First-principles data

Crystal  Symmetry  Method  Result
I6K2Pt  Fm-3m  DFT-r2SCAN  magnetization M 0.00 μB per atom
AgGa2HO4  R-3m  r²SCAN+rVV10  cell volume per atom 10.1 Å3/atom
CaH6TcZr  F-43m  isotropic Eliashberg theory in PBEsol  superconducting Tc within the isotropic approximation to Eliashberg theory 13.3 K
AgH2Pd2  P-3m1  isotropic Eliashberg theory in PBEsol  superconducting Tc within the isotropic approximation to Eliashberg theory 0.0 K
Ag2F4Hg  Pbam  r²SCAN+rVV10  magnetization M 0.00 μB per atom
AlS  R3m  r²SCAN+rVV10  magnetization M 0.00 μB per atom
CaGe2Ru2  I4/mmm  DFT-r2SCAN  mean interband contribution to Im ε between 800 and 2500 nm 27.8; ⟨σ_abs⟩/V over the 700–1350 nm band for a small sphere in H₂O 7.0 μm² per μm³; ⟨σ_abs⟩/V over the 400–700 nm band for a small sphere in H₂O 16.1 μm² per μm³
AgNaS4Y2  P2/m  DFT-r2SCAN  cell volume per atom 22.0 Å3/atom